First-principles data

compound, case, theory, remark, phonon frequency at 50% thermal conductivity accumulation [THz], phonon mean free path (MFP) at which cumulative κ reaches 50% of the total [nm]
3C-silicon carbide, "point defect Zn_Si, neutral defect with 2 unpaired electrons, concentration 1 × 10²⁰ cm⁻³, T = 300 K, RTA", r²SCAN + T-matrix and Boltzmann transport, "this method missed its lab check; leaves out scattering by the defect's spin or reorientation; may not be converged in the phonon mesh; rough, as its spin state depends on the k-points", 1.9, 2700